Computed values

HfCrCN (P3m1, #156); DFT-PBEsol (remark: without LO-TO splitting); top zone-centre optical mode 730 cm-1